Calculations on Pb6S5Se (C2/m) (at 2 GPa) with LDA (VWN) yield a calculated band gap of 0.18 eV. With PBE+D3, we obtain for Si6C5Ge (Cm) (strained +3% in shear between [100] and [010]) a calculated band gap of 0.00 eV. Calculations on Ag2TiWO6 (R3) with HSE06 hybrid DFT yield a calculated band gap of 2.99 eV. With rSCAN, we obtain for BaSc2TiO6 (R32) a calculated band gap of 2.40 eV.